Simulation summary

* atomic N adsorbed on bare tetragonal W2N(001), of the β-Mo2N type, coverage 0.68 per nm²: rev-vdW-DF2 (remark: the surface is metastable, as it has a lower form) shortest bond from adsorbate N to surface W 1.98 angstrom